Computed values

r²SCAN+rVV10 run on Ba₃Tb₈C₄Cl₁₄ (space group No. 147) finished: formation energy = -2.14 eV per atom
DFT (r2SCAN) run on CsAgTe₂ (space group No. 129) finished: volume = 36.4 Å³ per atom
r²SCAN+rVV10 run on NbNi₇Te₃ (space group No. 63) finished: theoretical band gap = 0.00 eV
DFT-PBE run on L-antimony(III) oxyfluoride finished: density = 4.70 g/cm³, energy above competing phases = -11 meV/atom, cohesive energy = 4.10 eV/atom
DFT (r2SCAN) run on FePtBe2 (space group I4/mmm) finished: magnetic moment = 0.00 μB per atom
DFT (r2SCAN) run on RbMnCoH₆ (space group No. 74) finished: formation energy = -0.13 eV per atom
DFT (r2SCAN) run on KBaGeSi₃ (space group No. 4) finished: formation energy = -0.20 eV per atom
DFT (r2SCAN) run on Fe₂TeSe₃ (space group No. 6) finished: shear modulus = 91 GPa, Young's modulus = 216 GPa
DFT (r2SCAN) run on La₇As₂Se₆ (space group No. 225) finished: shear modulus = 34 GPa, Young's modulus = 87 GPa
DFT (r2SCAN) run on CuCo₂Mn₃O₈ (space group No. 2) finished: largest atomic moment = 3.27 μB, magnetisation = 0.32 T, size of the spin polarisation at Fermi level = 100 %, lead of parallel spins over the best other order = -92 meV per magnetic atom
r²SCAN+U run on CoFeO(PO4) (space group C2/c) finished: density = 4.24 g/cm³, energy above competing phases = 15 meV/atom
DFT (r2SCAN) run on WGa₄ (space group No. 229) finished: bulk modulus = 105 GPa